Calculated properties

crystal	case	functional	remark	electronic energy of the triplet relative to the quintet [eV]
gaseous VMe2⁻	quintet, anion of: dimethylvanadium	B2GP-PLYP-D3(BJ)//ωB97X-D3(BJ)	the triplet is spin-contaminated, so the true gap may differ much	0.18
gaseous RuMeF	name: fluoro(methyl)ruthenium	r2SCAN-D4//ωB97X-D3(BJ)	-	0.37
gaseous FeO(OH)⁺	quintet, cation of: hydroxooxoiron	PBE0-D3(BJ)//ωB97X-D3(BJ)	the triplet is spin-contaminated, so the true gap may differ much	0.45
gaseous MoCl(OMe)	name: chloro(methoxo)molybdenum	PBE0-D3(BJ)//ωB97X-D3(BJ)	-	0.76
gaseous V(OMe)	name: methoxovanadium	B2GP-PLYP-D3(BJ)//ωB97X-D3(BJ)	the triplet is spin-contaminated, so the true gap may differ much	0.41
gaseous IrS⁺	quintet, cation of: iridium monosulfide	PBE0-D3(BJ)//ωB97X-D3(BJ)	the triplet is spin-contaminated, so the true gap may differ much	0.44
gaseous FeCp(CO)⁺	quintet, cation of: carbonyl(cyclopentadienyl)iron	PBE0-D3(BJ)//ωB97X-D3(BJ)	a ground state's spin is unsure	0.27
gaseous V(NEtMe)	name: (ethylmethylamido)vanadium	ωB97M-V//ωB97X-D3(BJ)	the triplet is spin-contaminated, so the true gap may differ much	0.34
gaseous Co(O)H	name: hydridooxocobalt	B2GP-PLYP-D3(BJ)//ωB97X-D3(BJ)	the triplet is spin-contaminated, so the true gap may differ much	0.95
gaseous RuCp⁻	quintet, anion of: (cyclopentadienyl)ruthenium	B2GP-PLYP-D3(BJ)//ωB97X-D3(BJ)	a ground state's spin is unsure	-0.09